Computed values

Calculations on the third transition state in the aqueous cleavage of the Si-N bond of SiF3-NHCH3 (a cluster model of SiCN) by water (helped by H3PO4) (3 further explicit waters, etchant at 1 mol/L, associative path; at this point: Si-O forms) with B3LYP-D4/C-PCM yield a Si-N distance (bond to the leaving group) of 1.910 Å, a magnitude of the imaginary frequency of 86 cm-1, a Si-O distance (forming bond) of 2.889 Å and an angle between the forming bond and the bond to the leaving group of 96 degrees.
Calculations on a Zn atom (bonded to 4 O; 3.31 Å from the defect) at an O vacancy holding two H (charge 0; as two H on metals; the missing O was bonded to 2 In and 2 Zn; nearest metals Zn at 1.9 Å, In at 2.2 Å, In at 2.5 Å, Zn at 2.7 Å and Zn at 3.6 Å) in amorphous In-Zn mixed oxide with a molar In-to-Zn ratio of 1:5 with HSE06 on r²SCAN geometries (remark: such values missed their lab check; a learned potential made the glass) yield a quadrupole coupling C_Q of ⁶⁷Zn of -19.3 MHz.
With r²SCAN on HSE06 geometries, we obtain for a nearest-neighbor Cr(i)–Ga(Si) pair in c-elemental silicon (charge +1, spin 2, about Cs symmetry, nucleus: Si with 4 Si at 2.33 to 2.36 Å, 4.88 Å from the atom with the most spin) (remark: the isotropic part lacks core polarization) an isotropic ²⁹Si hyperfine coupling a of -7.59 MHz and an axial ²⁹Si hyperfine coupling b (A∥ = a + 2b) of -0.76 MHz.
Calculations on an O atom (bonded to 2 In and 1 Zn; 3.91 Å from the defect) at interstitial H (charge +1; as a hydroxyl; nearest metals In at 2.5 Å, In at 2.6 Å, Ga at 2.9 Å, In at 3.2 Å and In at 3.5 Å) in low-density non-crystalline InGaZnO4 (mass density 5.53 g/cm³) with HSE06 on r²SCAN geometries (remark: such values missed their lab check; a learned potential made the glass; the sign means little, as η is near 1) yield a quadrupole coupling C_Q of ¹⁷O of 3.14 MHz.
With HSE06-D3(BJ)//r²SCAN+rVV10, we obtain for the ligand transfer F* + SiHCl(CH3)2 → H* + SiFCl(CH3)2, which hands H to a top In atom (originally bonded to 3 O and 3 F) on fluorinated bixbyite In2O3(111) with 3.4 F/nm² (1.78 nm² surface cell) (remark: not checked against measurements; the reagent may bind far more strongly at the surface's O) an adsorption energy before reaction (negative if bound) of -0.58 eV.
With r2SCAN, we obtain for the substitutional-interstitial Si-C pair (Si on the Cu site) in copper dialuminide (CuAl2) (space group I4/mcm) (θ-type cell of 96 sites, r = 3.22 Å, zero common host neighbours, 4 Al around C) a change in the relaxation volume on pairing of 0.1 Å³, a largest displacement of a host atom of 0.21 Å, a Bader charge of Si of -1.93 e, a shortest Si-Cu distance of 2.34 Å, a displacement of Si off the lattice site of 0.10 Å and a Bader charge of C of -2.65 e.
With HSE06 ΔSCF on r²SCAN+rVV10 geometries, we obtain for an O atom (bonded to N of the surface) of reacted O3 (split into OH (with H from the slab, on Si), O (on Si) and O (on N)) on β-Si3N4(0001) with 6.0 Si-H and 6.0 NH per nm² (surface coverage 0.67 nm⁻²) (remark: its lab check passed, but had no case like this; other products may be lower; less sure, as electrons probably drifted into a level that the hole pulls down) a core-level O 1s binding energy (from the vacuum level of the adsorbate-free surface, calibrated to one measured line) of 537.21 eV.
With harmonic transition-state theory on optB88-vdW//rev-vdW-DF2, we obtain for SiH3N(CH3)2* → N(CH3)2* + SiH3* on Co/Si-terminated CoSi(100) with 13.7 Si/nm² preadsorbed (surface cell area 1.17 nm²) (remark: the same calculation in rev-vdW-DF2 missed its lab check on clean surfaces' barriers; may be too fast, as any rise to the separated fragments isn't counted) a log10 of the forward rate constant in s⁻¹ (200 °C) of 7.7, a log10 of the forward rate constant in s⁻¹ (300 °C) of 8.6, a log10 of the forward rate constant in s⁻¹ (400 °C) of 9.2 and a log10 of the reaction probability per collision from the gas (300 °C) of -1.3.